Calculated properties

P on Si's site with added H near the interface of nitrided SiO2 on the polar faces of 4H-SiC, 3.3 Å into 4H-SiC from interface 1, Si face (0001) of 4H-SiC against nitrided SiO2 / HSE06 hybrid DFT (remark: one site in one model; the passivant doesn't stay bonded at the defect; its depth differs with its charge; not checked against measurements) / H trapping energy relative to the H interstitial 4.9 Å into 4H-SiC (positive = bound), E_F = E_V of 4H-SiC -0.13 eV